Ba2Sb2O2Se3 in C2/m, (31-1) surface, ending in O over Se, from the bulk band edges | r2SCAN+rVV10 | CBM depth below vacuum: 2.81 eV
La5Si3O13 in P63/m, (0001) surface, ending in La over 3 O, from the bulk band edges | r2SCAN meta-GGA | CBM depth below vacuum: 2.01 eV
(001)-oriented Mn₃KCs₂F₁₂ surface in C2/c, terminated by half a layer of K over Cs, from the bulk band edges | r2SCAN+U | CBM depth below vacuum: 3.17 eV
Gd2CuO4 in Cmce, (111) surface, ending in half a plane of O over 2 Gd, from the bulk band edges | r2SCAN meta-GGA | CBM depth below vacuum: 4.24 eV
Pb2As3O6Br in P21/m, (001) surface, ending in Br over As, from the bulk band edges | HSE06 hybrid DFT | CBM depth below vacuum: 2.45 eV
CuGaTeS in I212121, (101) surface, ending in Cu over S, from the bulk band edges | r2SCAN meta-GGA | CBM depth below vacuum: 4.29 eV
(103)-oriented In₂Sr₃O₆ surface in I4/mmm, terminated by Sr over 2 O, from the bulk band edges | r2SCAN meta-GGA | CBM depth below vacuum: 1.96 eV
(101)-oriented AsO₂ surface in Pnma, terminated by As over 2 O, from the bulk band edges | HSE06 hybrid DFT | CBM depth below vacuum: 2.95 eV
Sr2MnGe2O7 in P-421m, (110) surface, ending in Sr over 2 O, from the bulk band edges | r2SCAN+U | CBM depth below vacuum: 2.02 eV
(010)-oriented Ba₄MgC₄N₈F₂ surface in P2₁/c, terminated by half a layer of N over 2 Ba, from the bulk band edges | HSE06 hybrid DFT | CBM depth below vacuum: 0.35 eV
(10-11)-oriented Zn₂P₂Se₆ surface in R-3, terminated by Se over Zn, from the bulk band edges | r2SCAN+rVV10 | CBM depth below vacuum: 4.02 eV
(100)-oriented ZnCdSe₂ surface in P-4m2, terminated by ZnSe over CdSe, from the bulk band edges | HSE06 hybrid DFT | CBM depth below vacuum: 4.42 eV
(101)-oriented TlBF₄ surface in Pnma, terminated by Tl over 2 F, from the bulk band edges | HSE06 hybrid DFT | CBM depth below vacuum: 1.09 eV
(10-11)-oriented NiZnSrF₆ surface in P-31c, terminated by F over F and Ni, from the bulk band edges | HSE06 hybrid DFT | CBM depth below vacuum: 1.81 eV
(110)-oriented SnRhCuS₄ surface in Imma, terminated by half a layer of Cu over S, from the bulk band edges | r2SCAN meta-GGA | CBM depth below vacuum: 4.66 eV
(110)-oriented V₂FeO₄ surface in I4₁/a, terminated by half a layer of Fe over V₂O₄, from the bulk band edges | r2SCAN+U | CBM depth below vacuum: 3.00 eV
(001)-oriented CdCuAgSiSe₄ surface in I-4, terminated by Ag (out of AgCu) over 2 Se, from the bulk band edges | HSE06 hybrid DFT | CBM depth below vacuum: 3.93 eV
BaCaCuF6 in Imma, (010) surface, ending in half a plane of F over Cu, from the bulk band edges | HSE06 hybrid DFT | CBM depth below vacuum: 3.17 eV
nordenskiöldine (CaSnB₂O₆), (01-12) facet, terminated by half a layer of O over B, O, half a layer of O and CaSn, from the bulk band edges | HSE06 hybrid DFT | CBM depth below vacuum: 3.02 eV
(10-12)-oriented Nb₄BaO₁₁ surface in P6₃22, terminated by O over O and 2 Nb, from the bulk band edges | r2SCAN meta-GGA | CBM depth below vacuum: 3.53 eV
(001)-oriented C₂₀H₂₆O₁₆Zn₂ surface in P-1, terminated by 2 H over O, from the bulk band edges | r2SCAN+rVV10 | CBM depth below vacuum: 3.19 eV
Sr-åkermanite (MgSr₂Si₂O₇) in P-42₁m, (001) facet, terminated by 2 Sr over 2 O, from the bulk band edges | r2SCAN meta-GGA | CBM depth below vacuum: -1.80 eV
Ca5Si2O8(CO3) in P21/c, (100) surface, ending in 2 O over Ca, from the bulk band edges | HSE06 hybrid DFT | CBM depth below vacuum: 1.81 eV
CoAsS in Pca21, (001) surface, ending in As over Co, from the bulk band edges | r2SCAN meta-GGA | CBM depth below vacuum: 4.54 eV
Ga7BN8 in Cm, (021) surface, ending in N over Ga4N3, from the bulk band edges | r2SCAN meta-GGA | CBM depth below vacuum: 2.63 eV
Ca2Fe7O11 in C2/m, (001) surface, ending in O over Fe, from the bulk band edges | HSE06 hybrid DFT | CBM depth below vacuum: 4.46 eV
(11-23)-oriented ilmenite-type ZnSiO₃ surface, terminated by Zn over 2 O, from the bulk band edges | r2SCAN meta-GGA | CBM depth below vacuum: 2.22 eV
(10-11)-oriented CaBa₂Te₃ surface in P-3m1, terminated by half a layer of Te over Ba, Te and Ca, from the bulk band edges | HSE06 hybrid DFT | CBM depth below vacuum: 2.85 eV
Mg2Si5N8 in Cc, (001) surface, ending in Si over Mg, from the bulk band edges | HSE06 hybrid DFT | CBM depth below vacuum: 1.51 eV
(201)-oriented alpha-SeO₂ surface, terminated by O over Se, from the bulk band edges | r2SCAN+rVV10 | CBM depth below vacuum: 3.66 eV
(100)-oriented Bi₂Co₂NbSc surface in Pmn2₁, terminated by Bi2Co2NbSc over Bi2Co2NbSc, from the bulk band edges | HSE06 hybrid DFT | CBM depth below vacuum: 3.18 eV
(010)-oriented Pb₆O₁₀BN surface in Pmmn, terminated by Pb over Pb and 2 O, from the bulk band edges | r2SCAN+rVV10 | CBM depth below vacuum: 2.55 eV